Simulation summary

* monoclinic ZrO2 (P21/c), Ca on Zr's site next to a vacancy of O, charge -1, spin 1/2, on the O site with 3 Zr at a mean 2.09 Å, about C1 symmetry, nucleus: Zr with 6 O at 2.04 to 2.26 Å, with the most spin: HSE06 hybrid DFT (remark: hardly checked against measurements for such a metal; much of the isotropic part may be the PAW potential's error; the isotropic part is numerically unsure by about 3 MHz; the orbital term is left out, and may be large; the isotropic part lacks core polarization) isotropic ⁹¹Zr hyperfine coupling a -92.9 MHz